Calculated properties

| Crystal | Symmetry | System | Method | Constrained (uniaxial-strain) modulus M normal to the plane [GPa] |
|---|---|---|---|---|
| phosphorus | Cmce | brittle cleavage parallel to the (010) crystallographic plane, black phosphorus structure type, a < c < b, d = 3.22 Å between the atomic planes at the cleavage | r2SCAN+rVV10 | 47 |